First-principles data

intermetallic ZrCoNiCu [#47]
functional: HSE06
computed band gap: 0.0 eV